First-principles data

compound, system, theory, result
beta-CoGa, "(1 1 0) face, 8.1 Å thin film", PBEsol, theoretical E_gap 0.00 eV
anti-rutile dititanium nitride, "(0 0 1) face, 7.5 Å thin film", r2SCAN, surface energy σ 2.92 J/m2